Calculated properties

CdHg₄Se₂Te₃ in I4̄m2, No. 119 | SG4 | volume: 32 Å³ per atom
Sr₂FeTaO₆ in P4/mmm, No. 123, under biaxial strain of +3% in the (001) plane | PET-OMat-S (machine-learned potential) | energy relative to the unstrained cell: 23.11 meV/atom | mean in-plane stress, positive in tension: 8.956 GPa
NbMo in Pm-3m, -3% uniaxial strain along [110] | DFT-r2SCAN (remark: without LO-TO splitting) | highest zone-center phonon: 262 cm⁻¹
SnGePb₄ in P3̄m1, No. 164, under an applied pressure of 3 GPa | DFT-r2SCAN | lattice constant a: 4.551 Å | lattice constant c: 23.21 Å | density: 8.137 g/cm³ | mean distance to the nearest neighbour: 2.795 Å | shortest distance from Pb to its first shell of neighbours: 2.698 Å | longest distance from Pb to its first shell of neighbours: 2.903 Å
Ga₄Al₂As₃P₃ in P3m1, No. 156 | DFT-PBEsol | transverse speed of sound in a polycrystal: 3.311 km/s | elastic Debye temperature: 393.9 K
TiWN in P4/nmm, No. 129 | DFT-HSE06 | volume: 12 Å³ per atom
Co₆Pt₂FeNi in Amm2, No. 38 | PET-OMat-S (machine-learned potential) (remark: without LO-TO splitting) | highest zone-center phonon: 266 cm⁻¹
manganese ditelluride (MnTe₂) in Cmce, No. 64 | DFT (LDA) | magnetic moment: 0.7 μB per atom
ZrNi₂Hg₃ in P6/mmm, No. 191 | vdW-DF2 | volume: 21 Å³ per atom
TiGaO₃ in R3c, No. 161 | PBEsol+DMFT | largest lasting moment of a d shell in the paramagnet: 0.958 μB | largest instantaneous moment of a d shell: 1.313 μB
CdHgOTe in P-4, -1.5% biaxial strain in the (001) plane | DFT-r2SCAN | lattice constant a: 5.754 Å | lattice constant c: 11.80 Å | density: 7.764 g/cm³ | mean distance to the nearest neighbour: 2.389 Å | shortest distance from Cd to its first shell of neighbours: 2.202 Å | longest distance from Cd to its first shell of neighbours: 2.227 Å
Bi₄GeSe₃ in P2/c, No. 13 | SevenNet-0 (machine-learned potential) (remark: doubtful: it relaxed to a cell whose proportions differ from the given one's by over 8%) | lowest optical phonon at the zone centre (negative if imaginary): -35.50 cm⁻¹